Computed values

We ran r2SCAN meta-GGA on TbCo2Si2 (I4/mmm) (remark: metallic, and in good metals electrons carry most of the heat) and found that its electronic thermal conductivity by Wiedemann Franz at 300 K is 56 W/(m K), its bulk over shear modulus is 1.46, its longitudinal sound speed is 6.30 km/s, its transverse sound speed is 3.77 km/s, its mean sound speed is 4.17 km/s, its Debye temperature is 510 K and its minimum lattice thermal conductivity is 1.3 W/(m K).
We ran r2SCAN meta-GGA on HgGeTeO6 (P312) and found that its energy above hull is 0.0 meV/atom, its cohesive energy is 3.80 eV/atom, its density is 7.40 g/cm³ and its formation energy with spin-orbit coupling is -1.160 eV/atom.
When La6ZnIn5 (Cmmm) is calculated with r2SCAN meta-GGA, the states at the Fermi level per eV per atom of its element (La 5d) is 0.83, the states at the Fermi level per eV per atom of its element (La 4f) is 0.073, the states at the Fermi level per eV per atom of its element (Zn 3d) is 0.006, the states at the Fermi level per eV per atom of its element (In 5s) is 0.034 and the states at the Fermi level per eV per atom of its element (In 5p) is 0.27.
When SrAs2S4 (P1) is calculated with r²SCAN+rVV10 shifted to the HSE06 gap, the refractive index at long wavelengths is 2.60, the electronic permittivity is 6.78, the refractive index at 589 nm is 2.98, the birefringence at long wavelengths is 0.396, the birefringence at 589 nm is 0.775 and the onset of direct absorption at 1 per μm is 2.19 eV.
When C6H8Cu2I2N2 (P-1) is calculated with r²SCAN+rVV10, the energy above hull is 194 meV/atom, the cohesive energy is 4.39 eV/atom, the density is 3.27 g/cm³ and the formation energy with spin-orbit coupling is -0.102 eV/atom.
When Sr2Pd3 (Cmce) is calculated with r2SCAN meta-GGA, the nearest neighbours (Pd–Pd) is 2.69 Å and the nearest neighbours (Sr–Pd) is 3.13 Å.
When Ba3Pd2ScO9 (P-3m1) is calculated with r2SCAN meta-GGA, the theoretical whole band gap of the insulating spin is 0.69 eV.
We ran r²SCAN+rVV10 on NaGeAsSe3 (P21/m) and found that its theoretical least direct gap is 1.10 eV.
When SrBi (C2/m) is calculated with r²SCAN+rVV10, the nearest neighbours (Bi–Bi) is 3.11 Å and the nearest neighbours (Sr–Bi) is 3.40 Å.
When ZrCu2Al4 (P21/m) is calculated with r2SCAN meta-GGA, the plasma frequency is 2.71 eV, the rms Fermi velocity is 5.25 ×10⁵ m/s, the resistivity times mean free path is 37.4 ×10⁻¹⁶ Ω m², the lowest plasma frequency is 2.43 eV, the highest plasma frequency is 3.09 eV and the resistivity times mean free path along best axis is 30.8 ×10⁻¹⁶ Ω m².
We ran HSE06 hybrid DFT on MgRhPuO6 (P-31c) and found that its theoretical band gap is 1.81 eV.
We ran r2SCAN meta-GGA on LiInS2 (Pna21) and found that its bulk modulus is 40 GPa.
When Cs4OF2 (Pbam) is calculated with r²SCAN+rVV10, the electrons per atom (filled shells, Cs 5p) is 5.9, the band centre from the valence band top (filled shells, Cs 5p) is -8.50 eV, the electrons per atom (filled shells, O 2p) is 5.4, the band centre from the valence band top (filled shells, O 2p) is -0.21 eV, the electrons per atom (filled shells, F 2p) is 5.8 and the band centre from the valence band top (filled shells, F 2p) is -3.67 eV.
When Mg3AgGa12 (P4/mmm) is calculated with r2SCAN meta-GGA, the plasma frequency is 8.53 eV, the rms Fermi velocity is 12.6 ×10⁵ m/s, the resistivity times mean free path is 8.95 ×10⁻¹⁶ Ω m², the lowest plasma frequency is 8.02 eV, the highest plasma frequency is 8.78 eV and the resistivity times mean free path along best axis is 8.47 ×10⁻¹⁶ Ω m².
When ordered Sc3GeTe1.5S0.5 (C2/m) is calculated with r2SCAN meta-GGA, the nearest neighbours (Sc–Ge) is 2.67 Å, the nearest neighbours (Sc–S) is 2.68 Å and the nearest neighbours (Sc–Te) is 2.95 Å.
When PbSiF6 (R-3m) is calculated with r²SCAN shifted to the HSE06 gap, the refractive index at long wavelengths is 1.61, the electronic permittivity is 2.59, the refractive index at 589 nm is 1.62, the birefringence at long wavelengths is 0.034, the birefringence at 589 nm is 0.035 and the Abbe number is 62.
We ran r²SCAN+rVV10 on C7H4F2O2 (P21/c) and found that its energy above hull is 263 meV/atom, its cohesive energy is 5.28 eV/atom and its density is 1.77 g/cm³.
When Ni3CrSe2S2 (Cmm2) is calculated with r2SCAN meta-GGA, the states at the Fermi level per eV per atom of its element (Ni 3d) is 1.04, the states at the Fermi level per eV per atom of its element (Cr 3d) is 0.77, the states at the Fermi level per eV per atom of its element (Se 4p) is 0.43 and the states at the Fermi level per eV per atom of its element (S 3p) is 0.34.
When PdPtS2 (Pmna) is calculated with r2SCAN meta-GGA, the elastic constant (C44) is 65.8 GPa, the elastic constant (C55) is 21.1 GPa and the elastic constant (C66) is 20.2 GPa.
When Sc2RuZn3 (P63/mmc) is calculated with r2SCAN meta-GGA, the nearest neighbours (Zn–Zn) is 2.52 Å, the nearest neighbours (Ru–Zn) is 2.64 Å and the nearest neighbours (Sc–Ru) is 2.96 Å.
We ran r2SCAN meta-GGA on CaAuZnAl2 (I4mm) and found that its theoretical band gap with spin-orbit coupling is 0.00 eV.
We ran r²SCAN+U on dolomite-type CaCo(CO3)2 and found that its nearest neighbours (C–O) is 1.29 Å, its nearest neighbours (Co–O) is 2.11 Å and its nearest neighbours (Ca–O) is 2.36 Å.
We ran r2SCAN meta-GGA on LiNiGa (P63/mmc) and found that its states at the Fermi level per eV per atom of its element (Ni 3d) is 0.65, its states at the Fermi level per eV per atom of its element (Ga 4s) is 0.11 and its states at the Fermi level per eV per atom of its element (Ga 4p) is 0.52.
We ran r²SCAN+U+rVV10 on Mg2NiI6 (P-31m) and found that its sizes of spin moments (with spin-orbit coupling, Ni) is 1.55 μB.